Formula; Symmetry; Method; Computed electronic band gap [eV]
Ce3PuRb4Te8; R-3m; r²SCAN+rVV10; 0.42